Calculated properties

crystal; symmetry; case; theory; remark; net moment [μB/atom]
MgVO3; Cmcm; -3% biaxial strain in the (010) plane, other dimensions held; GGA-PBEsol; -; 0.20
LiMn3Zn2O8; C2/c, #15; -; r2SCAN meta-GGA; -; 0.71
NaMnAsO4; I-4, #82; 120° spiral spin structure; HSE06 hybrid DFT; -; 0.00
Ba2MnVO6; Fm-3m, #225; P = 10 GPa; r2SCAN-L; doubtful; 0.20